DFT results

Task: estimate the r2SCAN result for filled skutterudite CeRu4Sb12.
Answer: magnetic moment 0.0 μB/atom